YGaO3 (space group P63cm), on the lattice of ScGaO3 by SevenNet-l3i5 (machine-learned potential) -> C44 90.94 GPa, ν<sub>VRH</sub> 0.376, longitudinal wave speed c<sub>L</sub> in a polycrystal 7.398 km/s, transverse acoustic velocity v<sub>T</sub> in polycrystalline form 3.300 km/s, Debye temperature derived from elastic moduli 495.0 K
39R-SiC (space group R3m), +4.5% biaxial strain in the (0001) plane by GFN1-xTB (tight binding) -> electron effective mass 0.69 m₀ [experiment: unstrained SiC (α, P63mc): electron mass 0.6 m_e (averaged effective mass)]
Zr2V2WMo (space group C2/m) by DFT-LDA -> electronic density of states near the Fermi level (within about 0.2 eV) 1.143 states/eV per atom
CuInAsCl (space group R3m), on the lattice of CuGaAsCl by PBE+D3(BJ) -> average Fermi velocity 4.384 10⁵ m/s